{"formula": "HfTiNbPd", "sg": "P4mm", "xc": "PET-MAD-S 1.6 (machine-learned potential)", "remark": "without LO-TO splitting", "highest-frequency Γ mode without LO–TO splitting [1/cm]": 248}
{"formula": "Mg2Pd3As2", "sg": "C2/m", "xc": "PBEsol", "remark": "without LO-TO splitting", "highest-frequency Γ mode without LO–TO splitting [1/cm]": 272}
{"formula": "V4AuC2S", "sg": "P-6m2", "xc": "SevenNet-0 (machine-learned potential)", "remark": "without LO-TO splitting", "highest-frequency Γ mode without LO–TO splitting [1/cm]": 547}
{"formula": "Ba4MgIn", "sg": "P4/mmm", "xc": "PBEsol", "remark": "without LO-TO splitting", "highest-frequency Γ mode without LO–TO splitting [1/cm]": 164}
{"formula": "HfZr2Ti2N5", "sg": "I4mm", "xc": "PBEsol", "remark": "without LO-TO splitting", "highest-frequency Γ mode without LO–TO splitting [1/cm]": 636}
{"formula": "Y4Ga2N", "sg": "I4/mmm", "xc": "PBEsol", "remark": "without LO-TO splitting", "highest-frequency Γ mode without LO–TO splitting [1/cm]": 473}
{"formula": "BaRhAg2In4", "sg": "R-3m", "xc": "PET-OMat-S (machine-learned potential)", "remark": "without LO-TO splitting", "highest-frequency Γ mode without LO–TO splitting [1/cm]": 139}
{"formula": "BaSr2Sc2O6", "sg": "I4/mmm", "xc": "rigid-ion Morse (force field)", "remark": "without LO-TO splitting", "highest-frequency Γ mode without LO–TO splitting [1/cm]": 752}
{"formula": "Al4N3P", "sg": "P3m1", "xc": "PBEsol", "remark": "without LO-TO splitting", "highest-frequency Γ mode without LO–TO splitting [1/cm]": 746}
{"formula": "Hf4SiP", "sg": "P4/mcc", "xc": "PBEsol", "remark": "without LO-TO splitting", "highest-frequency Γ mode without LO–TO splitting [1/cm]": 355}
{"formula": "BaIrP", "sg": "Cmce", "xc": "PBEsol", "remark": "without LO-TO splitting", "highest-frequency Γ mode without LO–TO splitting [1/cm]": 537}
{"formula": "CaAg2Se2", "sg": "P-3m1", "xc": "PET-OMat-S (machine-learned potential)", "remark": "without LO-TO splitting", "highest-frequency Γ mode without LO–TO splitting [1/cm]": 179}
{"formula": "Ta2Pt3S2Se8", "sg": "C2/m", "xc": "rVV10", "remark": "without LO-TO splitting", "highest-frequency Γ mode without LO–TO splitting [1/cm]": 303}
{"formula": "TiPtCuAl", "sg": "F-43m", "xc": "EAM (force field)", "remark": "without LO-TO splitting", "highest-frequency Γ mode without LO–TO splitting [1/cm]": 235}
{"formula": "La3Ir7Rh2", "sg": "R-3m", "xc": "PBEsol", "remark": "without LO-TO splitting", "highest-frequency Γ mode without LO–TO splitting [1/cm]": 249}
{"formula": "TaW4Ir5", "sg": "P4/mmm", "xc": "PBEsol", "remark": "without LO-TO splitting", "highest-frequency Γ mode without LO–TO splitting [1/cm]": 200}